{"compound": "SiGe (F-43m) with N on 0.926% of the Ge sites (2.2×10²⁰ cm⁻³)", "system": "ordered alloy, periodic array of neutral dopants, at the undoped r2SCAN lattice, site symmetry 3m, no spin-orbit coupling", "method": "TASK on r2SCAN geometries", "remark": "not checked against measurements", "shift on doping of the lowest level into which the valence band edge splits (majority spin) [eV]": -0.032, "spectral weight of the lowest level into which the valence band edge splits (majority spin) [%]": 64, "shift on doping of the second-lowest level into which the valence band edge splits (majority spin) [eV]": 0.040, "spectral weight of the second-lowest level into which the valence band edge splits (majority spin) [%]": 31}
{"compound": "silicon (space group Fd-3m) substitutionally doped with nitrogen to 2.3×10²⁰ atoms/cm³ (0.463 atomic percent)", "system": "periodic array of neutral dopants, at the undoped r2SCAN lattice, site symmetry 3m, no spin-orbit coupling", "method": "LAK on r2SCAN geometries", "remark": "not checked against measurements; another form is close in energy, and other methods may prefer it", "shift on doping of the lowest level into which the valence band edge splits (majority spin) [eV]": -0.099, "spectral weight of the lowest level into which the valence band edge splits (majority spin) [%]": 9, "shift on doping of the second-lowest level into which the valence band edge splits (majority spin) [eV]": -0.021, "spectral weight of the second-lowest level into which the valence band edge splits (majority spin) [%]": 64, "shift on doping of the third-lowest level into which the valence band edge splits (majority spin) [eV]": 0.078, "spectral weight of the third-lowest level into which the valence band edge splits (majority spin) [%]": 24}